## Cs2RbSbBr6 [P21/c, no. 14]
r2SCAN+rVV10 results
cesium 5p occupation number per atom: 6.0
occupied Cs 5p band centre relative to the VBM: -7.17 eV
rubidium 4p occupation number per atom: 6.0
occupied Rb 4p band centre relative to the VBM: -9.82 eV
antimony 5s occupation number per atom: 2.0
occupied Sb 5s band centre relative to the VBM: -7.31 eV

## BiZnO2F [P21/m, no. 11]
r2SCAN+rVV10 results
hole eff. mass (b direction): 0.73 mₑ
c-axis hole mass mh,c: 2.1 mₑ

## Cs2ThU3O12 [R-3m, no. 166]
r²SCAN results
size of the Th NMR quadrupolar coupling CQ: 919 MHz
highest zero-field quadrupole resonance frequency of the Th nuclei: 276 MHz
U-site Vzz: -11.9 ×10²¹ V/m²
ηQ(U): 0.52

## Cr4SnGeC2 [P-6m2, no. 187]
r²SCAN results
net magnetization: 0.0 Bohr magnetons per atom

## CaNiC2 [Amm2, no. 38]
r²SCAN results
bulk elastic modulus: 120 GPa

## Na2CdUCl8 [P2/m, no. 10]
HSE results
theoretical band gap: 3.2 eV

## Cs2BeVS4 [Fddd, no. 70]
r2SCAN+rVV10 results
Cs-site Vzz: 3.71 ×10²¹ V/m²
ηQ(Cs): 0.49
size of the Cs NMR quadrupolar coupling CQ: 0.308 MHz
highest zero-field quadrupole resonance frequency of the Cs nuclei: 0.064 MHz
Be-site Vzz: 0.03 ×10²¹ V/m²
V-site Vzz: -5.49 ×10²¹ V/m²

## Sr3CeTh2P6 [C2/m]
r²SCAN results
band gap Eg neglecting spin-orbit coupling (r2SCAN): 0.80 eV